SrTaNO2 (P4mm) | HSE06 hybrid DFT | conduction-band effective mass 0.50 m_e